alpha-quartz SiO2 (P3221), B on Si's site next to interstitial H, charge 0, C1 symmetry, local vibrational mode: the 3rd highest of 7 | PBEsol at r2SCAN's lattice (remark: its lab check passed, but had no case like this) | harmonic wavenumber 1309 cm-1
alpha-Al2O3 (R-3c), Ga on Al's site next to interstitial H, charge -1, C3 symmetry, local vibrational mode: the highest of 2, mainly a stretch of Ga-H | HSE06 at r2SCAN's lattice (remark: rough, as the stretch pulls hard on its neighbours) | harmonic wavenumber 2192 cm-1
otherwise H-saturated Si(110) surface, gain peak (mostly the antisymmetric C-H stretch of CH3 bonded to Si) in the infrared difference spectrum (after less before, reacting groups only, field normal to the surface, 20 cm-1 line width) of the step SiH3CH3(g) → SiH2CH3* + H* (at two bonded surface atoms (bare Si and bare Si)), 1.3 nm² cell | r2SCAN+rVV10 (remark: the product may have lower forms) | harmonic wavenumber 3107 cm-1
hydroxylated ($\bar{1}$11)-oriented monoclinic HfO$_2$ surface with 2.3 × 10¹⁴ terminal and 2.3 × 10¹⁴ bridging OH per cm², band of the bend of OH bonded to Hf (one mode per cell) at the reacting site before the step OH* + CF3COOH → O2CCF3* + H2O, 1.3 nm² cell | GGA-PBEsol (remark: such values missed their lab check in r2SCAN+rVV10) | harmonic wavenumber 685 cm-1
β-Si3N4(0001) with 6.0 NH2 and 6.0 NH per nm², loss peak (mostly the bend of NH bonded to two Si) in the infrared difference spectrum (after less before, reacting groups only, field normal to the surface, 20 cm-1 line width) of the step N-H* + SiMe3Cl → N-SiMe2Cl* + CH4, 1.5 nm² cell | r2SCAN+rVV10 (remark: such values missed their lab check in r2SCAN+rVV10; the product may have lower forms) | harmonic wavenumber 1213 cm-1